Calculated properties

1. WHfCN in P3m1: DFT-PBEsol density of states within about 0.4 eV of the Fermi level 0.375 states/eV per atom